Simulation summary

La3RhSn3 [C2/m]
functional: r²SCAN
bulk modulus: 68 GPa

RbPdNp2S4 [No. 63]
functional: r²SCAN
Fermi-level DOS including spin-orbit effects: 0.22 per eV per atom

Ta5Ga2Ge [No. 140]
functional: r²SCAN
remark: metallic, and in good metals electrons carry most of the heat
Pugh ratio (K/G): 1.71
longitudinal wave velocity: 5.11 km/s
v_t: 2.93 km/s
average elastic wave velocity v_m: 3.25 km/s
T_Debye: 380 K
minimum lattice thermal conductivity: 0.94 W/(m K)

In2NpBr4Cl2 [No. 12]
functional: r2SCAN+U
energy separation between the spin-up and spin-down valence band maxima: 0.11 eV
absolute difference between majority- and minority-spin CBM energies: 0.80 eV